Calculated properties

| Compound | Symmetry | Functional | Result |
|---|---|---|---|
| AcTaO<sub>4</sub> | P2<sub>1</sub>/c | DFT-r2SCAN | electronic permittivity 4.52; lowest optical vibration at Γ 42 cm⁻¹; highest vibration at Γ, with the longitudinal shift 867 cm⁻¹; mean frequency of the polar vibrations 138 cm⁻¹ |
| TiNbS4 | P2/m | DFT-r2SCAN | density 3.68 g/cm³; energy above competing phases 23 meV/atom; cohesive energy 5.15 eV/atom; states at Fermi level 0.40 per eV per atom |
| TlSc2Ga3O9 | P63cm | DFT-r2SCAN | net moment 0.00 μB per atom |
| BeAlWN<sub>3</sub> | P3m1 | DFT-r2SCAN | mean electron mass 0.53 electron masses |